Task: estimate the rev-vdW-DF2 result for CH₂CHC/Co(0001).
Answer: nearest surface Co distance from adsorbate C 1.84 angstrom, maximum C–C bond distance in the adsorbate 1.46 angstrom and length of the longest C-H bond within the adsorbed species 1.13 angstrom

Task: estimate the rev-vdW-DF2 result for star-C4 adsorbed on Al/Co-terminated CoAl(110) (star-C4: three bare carbon atoms around a fourth) (remark: the program warned about an electronic state).
Answer: nearest surface Co distance from adsorbate C 1.83 angstrom, nearest surface Al distance from adsorbate C 2.05 angstrom and intramolecular C–C bond length of the adsorbed species 1.48 angstrom